First-principles data

* CoSi2(111) (bare, Si-Co-Si termination), surface Si atom (bonded to 3 Co and 3 Si, and to N of the adsorbate; 0.1 Å below the adsorbate-free surface's top heavy atom) beside intact adsorbed aniline, coverage 0.91 × 10¹⁴ cm⁻²: r2SCAN+rVV10 shortest bond length Si-Co 2.27 Å, longest bond length Si-Co 2.28 Å, bond length Si-Si 2.56 Å, bond length Si-N (to the adsorbate) 1.99 Å